Simulation summary

HSE06 run on H-decorated O vacancy near the interface of amorphous HfO₂ on amorphous SiO₂, in the amorphous SiO₂, 0.8 Å away from interface 1 (remark: one site in one model; the passivant doesn't stay bonded at the defect; this method missed its lab check) finished: E(+3/+1) − EV, with EV of amorphous HfO₂ = 1.96 eV
TASK run on an O vacancy with added 2 H near the interface of amorphous HfO2 on amorphous Al2O3, 0.1 Å into the amorphous Al2O3 from interface 1 (remark: one site in one model; one charge is only metastable; the passivant doesn't stay bonded at the defect; the defect moves or rebonds away from this site; a nearby site is lower; a lower state of another sort isn't counted; its depth differs with its charge; the same calculation in HSE06 missed its lab check) finished: E(+4/+3) − EV, with EV of amorphous HfO₂ = 6.12 eV